Calculated properties

crystal & space group & theory & magnetic-moment-induced volume change ΔV/V [%] & unit-cell deformation Σ$_{M}$ between spin-polarised and non-spin-polarised structures [%] \\
\hline
Al$_{4}$ThU & F$\bar{4}$3m & r2SCAN meta-GGA & 4.04 & 0.77 \\